Compound & Space group & System & experimental value & Method & Calculated energy band gap [eV] \\
\hline
Sb4SSeTe4 & Pm & sheet, 1 layer & - & HSE06@PBE & 1.2 \\
Ta3S5Te & Cm & - & - & optB88-vdW & 0.0 \\
In1 O7 Sc1 Si2 & C2, no. 5 & - & - & DFT (PBE) & 3.5 \\
Al1 N1 & F4̄3m, no. 216 & - & band gap 5.34 eV (zinc blende, indirect) & HSEsol & 4.5 \\
ZrGeO4 & I-4m2 & (100) surface, 3.9 Å film & - & DFT (PBE) & 3.1 \\
rock-salt SnAs & Fm-3m & (001) surface, 11.4 Å film & - & DFT (PBE) & 0.0 \\
ilmenite CdSnO₃ & R3̄, no. 148 & (0001)-oriented surface, 5.0 Å slab & bulk CdSnO3 (ilmenite, R-3): band gap 3.07 eV & DFT (PBEsol) & 2.0 \\
Ag1 I6 Li1 Re1 & R3, no. 146 & 2D sheet, layer count 1 & - & HSE06@PBE & 1.8 \\
Al1 Nb1 O8 Ta1 Y1 & P2, no. 3 & - & - & DFT (PBE) & 3.4 \\
La4Hf3ZrO14 & R-3m & - & - & revPBE & 4.3 \\
ZnSiN2 & R3m & (11-20) surface, 7.7 Å film & - & HSE06@PBE & 2.5 \\
Bi1 Br1 Cd1 S2 & C2/m, no. 12 & (100)-oriented surface, 13.3 Å slab & - & r2SCAN meta-GGA & 1.2 \\